Calculated properties

an unsupported (100) thin film of brookite-phase TiO2 with 6 cation layers (planes indexed using lattice constants 9.2, 5.4, 5.1 Å, after adsorption of 1 HF on each face of the 28 Å² cell) was studied in r²SCAN+rVV10 (remark: not checked against measurements), where its mean bond length in cation layer 1 (counted from the surface, mean of both faces) equals 1.886 Å, its mean bond length in cation layer 2 (counted from the surface, mean of both faces) equals 1.941 Å and its mean bond length in cation layer 3 (counted from the surface, mean of both faces) equals 1.944 Å.
Within r²SCAN+rVV10, a free-standing (001) slab of polar orthorhombic (Pca21) ZrO2 with 2 cation layers (polar c axis, 1×2 supercell, 1 O²⁻ added to the positive surface and as many removed from the negative surface per 53 Å² cell, surfaces labeled by the as-cut polarization) (remark: not checked against measurements; the film left that phase as it relaxed, and what it became depends on the search) is found to have a mean bond length in cation layer 1 (counted from the polarization's positive face) of 2.053 Å and a mean bond length in cation layer 2 (counted from the polarization's positive face) of 2.046 Å.
an unsupported 6-cation-layer Hf0.5Zr0.5O2 (001) slab cleaved from the tetragonal P42/nmc phase (cations ordered in alternating Hf and Zr planes, 2 NH3 added to each face of the 26 Å² surface cell, Miller indices for a 3.6 × 3.6 × 5.2 Å cell) was studied in r²SCAN+rVV10 (remark: not checked against measurements; it may have no barrier to the lower form; only metastable), where its mean bond length in cation layer 1 (counted from the surface, mean of both faces) equals 2.105 Å, its mean bond length in cation layer 2 (counted from the surface, mean of both faces) equals 2.126 Å and its mean bond length in cation layer 3 (counted from the surface, mean of both faces) equals 2.137 Å.
Within r²SCAN+rVV10, a self-supporting (110)-cut sheet of orthorhombic HfO2 (polar space group Pmn2_1, No. 31) made up of 5 layers of cations (indexed with a = 3.4 Å, b = 5.1 Å, c = 3.8 Å, clean slab biaxially strained by -1.5%) (remark: not checked against measurements) is found to have a mean bond length in cation layer 1 (counted from the surface, mean of both faces) of 2.107 Å, a mean bond length in cation layer 2 (counted from the surface, mean of both faces) of 2.116 Å and a mean bond length in cation layer 3 (counted from the surface, mean of both faces) of 2.117 Å.
Within r²SCAN+rVV10, a free-standing (-201) film of 6 cation layers cut from β (C2/m) Ga2O3 (indexed on a 12.2 × 3.0 × 5.8 Å cell, in-plane lattice relaxed, with areas as cut, bare) (remark: not checked against measurements) is found to have a mean bond length in cation layer 1 (counted from the surface, mean of both faces) of 1.922 Å, a mean bond length in cation layer 2 (counted from the surface, mean of both faces) of 1.932 Å and a mean bond length in cation layer 3 (counted from the surface, mean of both faces) of 1.936 Å.
Within r²SCAN+rVV10, an unsupported 8-cation-layer slab model of the (0001) surface of α-Al2O3 (corundum, R-3c) (planes indexed using lattice constants 4.8, 4.8, 13.0 Å, after adsorption of 1 HCl on each face of the 20 Å² cell) (remark: not checked against measurements) is found to have a mean bond length in cation layer 1 (counted from the surface, mean of both faces) of 1.868 Å, a mean bond length in cation layer 2 (counted from the surface, mean of both faces) of 1.898 Å, a mean bond length in cation layer 3 (counted from the surface, mean of both faces) of 1.899 Å and a mean bond length in cation layer 4 (counted from the surface, mean of both faces) of 1.898 Å.
a substrate-free GeO2 film (tetragonal rutile, P42/mnm) with (110) orientation and 4 layers of cations (2×1 cell, with 2 × (O replaced by 2 F) on each face per 36 Å² cell) was studied in r²SCAN+rVV10 (remark: not checked against measurements), where its mean bond length in cation layer 1 (counted from the surface, mean of both faces) equals 1.870 Å and its mean bond length in cation layer 2 (counted from the surface, mean of both faces) equals 1.887 Å.
a freestanding MgO thin film with (110) surfaces and 10 cation layers derived from the Fm-3m rocksalt structure (2×2 cell, with 1 × (O replaced by 2 Cl) on each face per 50 Å² cell) was studied in r²SCAN+rVV10 (remark: not checked against measurements), where its mean bond length in cation layer 1 (counted from the surface, mean of both faces) equals 2.108 Å, its mean bond length in cation layer 2 (counted from the surface, mean of both faces) equals 2.054 Å, its mean bond length in cation layer 3 (counted from the surface, mean of both faces) equals 2.090 Å, its mean bond length in cation layer 4 (counted from the surface, mean of both faces) equals 2.093 Å and its mean bond length in cation layer 5 (counted from the surface, mean of both faces) equals 2.093 Å.